Computed values

crystal, space group, theory, net magnetic moment [μB/atom]
tetragonal AgCuZnGaS4, "I-4, no. 82", r²SCAN+rVV10, 0.00
rhombohedral chromium trihydride (CrH3), "R-3c, no. 167", r2SCAN, 0.00
orthorhombic CuPt2O3, "Cccm, no. 66", r²SCAN+rVV10, 0.00
rhombohedral Pa2Fe3Co, "R-3m, no. 166", r2SCAN, 0.13